DFT results

Mg2AuAg in Fm-3m / r2SCAN+D3(BJ) / near-Fermi-level density of states (DOS, window half-width ≈ 0.4 eV): 0.255 states/eV per atom
antifluorite Na2Se in Fm-3m, neutral Na vacancy, 24-atom cell / RS-DDH / total spin moment per cell: 1 Bohr magnetons / largest local spin magnetic moment μ_spin: 0.151 Bohr magnetons
CsBiN in C2/m, As substituting for N, 1 in 8 / HSE06 hybrid DFT / near-Fermi-level density of states (DOS, window half-width ≈ 0.4 eV): 0.431 states/eV per atom
Hf3TiS7Se in Cm, neutral S vacancy (site 3 of 7), 36-atom cell / mTASK / total spin moment per cell: 2 Bohr magnetons / largest local spin magnetic moment μ_spin: 0.834 Bohr magnetons
Pd3AuSn2Sb6 in R-3, (0001) surface, 3.8 Å film / N12 (remark: doubtful: it includes the strain energy of another functional's geometry) / specific surface energy: 0.33 J/m^2
WRh7 in Fm-3m / r2SCAN+rVV10 / near-Fermi-level density of states (DOS, window half-width ≈ 0.4 eV): 1.024 states/eV per atom
BeZn2Te3 in P3m1, (11-20) surface, 4.2 Å film / r2SCAN meta-GGA / specific surface energy: 0.26 J/m^2
WRhPt in I4mm / vdW-DF2 / near-Fermi-level density of states (DOS, window half-width ≈ 0.2 eV): 0.773 states/eV per atom / Fermi-surface average of v_F: 5.017 10⁵ m/s
melilite-type Sr2CuSi2O7 / r2SCAN+D4 / computed VBM–CBM gap: 1.07 eV
L12 Ni3Fe in Pm-3m, substitutional Be on the Fe site (Be_Fe), 1 in 8 / r2SCAN meta-GGA (remark: doubtful: it includes the strain energy of another functional's geometry) / energy of substitution: -0.17 eV
RbWCl6 in R-3m, substitutional vanadium on the W site, 1 in 4 / HSE06 hybrid DFT (remark: doubtful: the cells may be in different spin or electronic states, so their differences needn't come from the stated change) / near-Fermi-level density of states (DOS, window half-width ≈ 0.4 eV): 0.121 states/eV per atom
Sb2STe2 in Cm / r2SCANh (remark: doubtful) / computed maximum gap around the Fermi energy: 0.267 eV / computed energy gap between occupied and unoccupied states: 0.267 eV
Ba2NiGe in R3m, (11-20) slab, 4.3 Å film / DFT (PBEsol) / computed VBM–CBM gap: 0.00 eV
BaSrPtZn in R3m, (11-20) slab, 6.7 Å film / HSE06 hybrid DFT / near-Fermi-level density of states (DOS, window half-width ≈ 0.2 eV): 0.549 states/eV per atom
SrAu2Al2 in I4/mmm, (100) slab, 8.6 Å film / rev-vdW-DF2 / electron work function: 3.92 eV
CaTlSCl in R3m, freestanding sheet, 2 layers / DFT-LDA (remark: doubtful) / VBM depth below vacuum: 7.13 eV